We ran HISS+SOC on Mg2CdHgZnTe5 (Cm) and found that its calculated Eg^dir is 1.961 eV.

We ran SCAN0 on CsTlIn2I4 (P2/m) (+1% uniaxial strain along [010], other dimensions held) and found that its calculated Eg^dir is 3.596 eV.

We ran r2SCAN+rVV10 on strontium selenide (P6_3/mmc) and found that its calculated Eg^dir is 2.917 eV. Experimentally, SrSe (NaCl type, Fm-3m) has a smallest direct gap of 4.47 eV (single crystal, 2 K, direct gap at X point).

We ran HSE06 on HgZrF6 (R-3) and found that its calculated Eg^dir is 6.485 eV.

We ran DD-r2SCANH+SOC on ZnSn2O5 (Cmcm) and found that its calculated Eg^dir is 4.262 eV.

When CsNa2P (R-3m) is calculated with HSE06, the calculated Eg^dir is 0.821 eV.

When Li7TaO6 (R3) is calculated with SCAN+rVV10, the calculated Eg^dir is 5.162 eV.

We ran MS-B86bl on InGaSSe (P3m1) (-1.5% isotropic strain within the (0001) plane) and found that its calculated Eg^dir is 1.213 eV.

We ran PBEsol on CaPbHf2O6 (Imm2) (+1% isotropic strain within the (100) plane) and found that its calculated Eg^dir is 3.367 eV.

We ran HSE12 on AlBiO4 (Cmmm) and found that its calculated Eg^dir is 1.857 eV.

We ran M11 on AlBN2 (R3m) (+1.6% uniaxial strain along [0001], other dimensions held) and found that its calculated Eg^dir is 10.66 eV.

When Li4NCl (R-3m) is calculated with WC, the calculated Eg^dir is 1.920 eV.